First-principles data

Formula & Space group & System & Method & Remark & Result \\
\hline
Si2N2O & Cmc21 & C on N's site next to C on N's site, charge -1, spin 1/2, about C1 symmetry, nucleus: N with 3 Si at 1.71 to 1.75 Å, 5.53 Å from the atom with the most spin & HSE06 & - & site-projected net spin of p character (PAW sphere) 0.007 electrons \\
titanium monosilicide & No. 62 & P hopping between interstitial positions, ∥ [010] (fastest axis), P_P2 = 1 bar, hypothetical dilute solid solution with no compound formed & r2SCAN + harmonic transition-state theory & not checked against measurements & log₁₀[Φ/(atoms m⁻¹ s⁻¹)] at 100 °C -31.1; log₁₀[Φ/(atoms m⁻¹ s⁻¹)] at 400 °C -9.6; log₁₀[Φ/(atoms m⁻¹ s⁻¹)] at 800 °C 0.4 \\
Ga(C2H5)2(CH3O) + CH3OH → Ga(C2H5)(CH3O)2 + C2H6 (gas-phase protonolysis) & - & - & PBE0-D3(BJ)//ωB97X-D3(BJ) & the same calculation in ωB97M-V missed its lab check on activation energies & ΔH‡ (298 K, singlet path, vs. separated reactants) 38.8 kJ mol⁻¹ \\
N-for-O substitution with extra H near the interface of a-SiO2 capping a-InGaZnO4 (model 2) & - & z = 3.5 Å into amorphous InGaZnO4, with z = 0 at interface 2 & HSE06 & one site in one model; includes a wider rearrangement of the stack; not checked against measurements & detachment energy of hydrogen as a free atom when the Fermi level lies at midgap of amorphous InGaZnO4 4.18 eV \\